Calculated properties

Task: estimate the DFT-LDA result for Cu₄NiZr (space group F-43m, cubic).
Answer: DOS within ~0.4 eV of EF 0.501 states/eV per atom

Q: What does r2SCAN meta-GGA give for B1 ZrN?
A: The lattice parameter a is 4.586 Å, the volumetric mass density is 7.247 g/cm³, the mean distance to the closest neighbouring atom is 2.293 Å and the mean N–neighbor distance (6 nearest neighbors) is 2.293 Å.
Measurements on it find a = 4.56 Å (cubic, 298 K) and a density of 7.349 g/cm³ (NaCl type, X-ray density).